First-principles data

transition-state theory on rev-vdW-DF2//r2SCAN+rVV10 predicts that the reaction O-H* + MoCl5 → O-MoCl4* + HCl on (101) surface of α-cristobalite SiO$_2$ with 4.9 single Si-OH groups per nm² (surface cell area 1.63 nm², p = 10 Pa) (remark: this method missed its lab check on sticking probabilities; a lower path may exist; a proton moves first, over the path's highest saddle; includes a surface proton's move) has a log10 of net reaction events per site per second at 150 °C, disregarding competing reactions of 1.1, a log10 of net reaction events per site per second at 250 °C, disregarding competing reactions of 0.4, a log10 of net reaction events per site per second at 350 °C, disregarding competing reactions of 0.0 and a log10 of net reaction events per site per second at 450 °C, disregarding competing reactions of -0.2.

transition-state theory on optB88-vdW//r2SCAN+rVV10 predicts that the reaction Hf(NMe2)4 → Hf(NMe2)3* + NMe2* (Hf(NMe2)4 = tetrakis(dimethylamido)hafnium) at a full inhibitor layer of butanethiol (bound by BuSH → C4H9S* + ½ H2; 5.9 per nm²) on bare Cu(100) (1.01 nm² cell, gas at 10 Pa) (remark: not checked against measurements; a surface atom is drawn up, over an unknown barrier; from a constrained structure, not a true saddle; its electronic state is in doubt; the final products' energy is unknown; with estimated vibrations) has a log10 of net reaction events per site per second at 150 °C, disregarding competing reactions of -38.8, a log10 of net reaction events per site per second at 250 °C, disregarding competing reactions of -32.4 and a log10 of net reaction events per site per second at 350 °C, disregarding competing reactions of -28.1.

transition-state theory on HSE06-D3(BJ)//r2SCAN+rVV10 predicts that HfCl4 adsorbed on a full inhibitor layer of butyltrihydroxysilane (bound by Si(nBu)(OH)3 + OH* → SiC4H11O3* + H2O; 4.2 per nm²) on OH-terminated amorphous HfO$_2$ (6.7 OH nm⁻²) (surface cell area 1.19 nm², p = 10 Pa) (remark: not checked against measurements; one patch of a glass that a learned potential made; the reference layer relaxed to a lower form; with estimated vibrations) has a log10 θ$_{eq}$ of the intact molecule at 250 °C, neglecting reactions of -7.3.

transition-state theory on optB88-vdW//r2SCAN+rVV10 gives the reaction MoF6 → MoF4* + F* + F* at a full inhibitor layer of ethanol (bound by EtOH → C2H5O* + ½ H2; 5.9 per nm²), less one molecule per cell, on clean (110) surface of molybdenum (surface cell area 1.54 nm², p = 10 Pa) (remark: not checked against measurements; the inhibitors move aside, over an unknown barrier; the reference layer relaxed to a lower form; with estimated vibrations) a log k (base 10, k in s⁻¹) for the surface reaction from the adsorbed state at 400 °C of 6.2.

transition-state theory on optB88-vdW//r2SCAN+rVV10 gives the reaction Ru(tmm)(CO)3 → RuC7H6O3* (in which the surface's O-H bond parts; Ru(tmm)(CO)3 = tricarbonyl(trimethylenemethane)ruthenium) at a full inhibitor layer of (dimethylamino)trimethylsilane (bound by SiMe3(NMe2) + H* → SiC3H9* + C2H7N; 2.8 per nm²), less one molecule per cell, on hydroxylated wurtzite ZnO(0001) (5.6 bridging OH/nm²) (surface cell area 1.44 nm², p = 10 Pa) (remark: not checked against measurements; the polar slab has an unscreened field; with estimated vibrations) an Arrhenius activation energy for reaction from the adsorbed state (250 °C) of 0.73 eV, a log k (base 10, k in s⁻¹) for the surface reaction from the adsorbed state at 250 °C of 4.9 and a base-10 logarithm of the per-site forward rate in s⁻¹ at 250 °C, assuming no reverse reaction of 0.0.

rev-vdW-DF2//r2SCAN+rVV10 gives the reaction MoH2(C5H5)* + H2 → MoH3(C5H5)* + H* (with that H on an atom that held the fragment) on amorphous WO3 with 4.1 OH per nm² (a model of tungsten's native oxide), carrying the product of O-H* + MoCp2H2 → O-MoH2(C5H5)* + CpH (lateral cell area: 1.46 nm²) (remark: not checked against measurements; a higher saddle may lie on the way; an unconfirmed saddle; one patch of a glass that a learned potential made) an E$_{TS}$ − E$_{IS}$, with the adsorbed state as initial state (IS) of 0.88 eV and a transition-state energy relative to the separated reactants of 0.78 eV.

r2SCAN+rVV10 gives the reaction Ir(acac)3 → IrC5H7O2* + C5H7O2* + C5H7O2* (in which further bonds part too; Ir(acac)3 = tris(acetylacetonato)iridium) on bare TiN(100) (1.78 nm² cell) (remark: this method missed its lab check on barriers; a structure isn't fully relaxed) a transition-state energy relative to the separated reactants of -3.56 eV.

transition-state theory on optB88-vdW//r2SCAN+rVV10 gives the reaction N-H* + Ru(EtCp)2 → N-Ru(EtCp)* + EtCpH (Ru(EtCp)2 = bis(ethylcyclopentadienyl)ruthenium) at a full inhibitor layer of butanethiol (bound by BuSH + NH2* → C4H9S* + NH3; 3.4 per nm²), less one molecule per cell, on 2×1 reconstruction of Si(100) with one NH$_2$ and one H coadsorbed on each dimer and NH$_2$ at the same end of every dimer in a row (surface cell area 1.18 nm², p = 10 Pa) (remark: not checked against measurements; crowded by its periodic images; with estimated vibrations) a log k (base 10, k in s⁻¹) for the surface reaction from the adsorbed state at 250 °C of -20.6.